trigonal NiFeIrO₆ (#163), 193Ir Mössbauer spectroscopy by DFT (r2SCAN) -> chemical isomer shift of Ir relative to iridium metal 0.81 mm/s
rhombohedral NaNbN₂ (#166) by DFT (r2SCAN) -> bulk elastic modulus 143 GPa
monoclinic Sc₄Pd₃Zn₂ (#12) by DFT (r2SCAN) -> ħω_p 3.53 eV, RMS Fermi velocity 3.95 ×10⁵ m/s, ρλ 16.9 ×10⁻¹⁶ Ω m², smallest principal plasma frequency 3.25 eV, ω_p,max 3.93 eV, ρ × λ (best axis) 14.7 ×10⁻¹⁶ Ω m²
Sc2(SeO3)(SeO4)(TeO3) (P21/c) by r2SCAN shifted to the HSE06 gap -> refractive index in the long-wavelength limit 1.84, ε_inf 3.40, index of refraction n for 589 nm light 1.88, optical anisotropy Δn in the long-wavelength limit 0.108, birefringence (λ = 589 nm) 0.118, V-number 36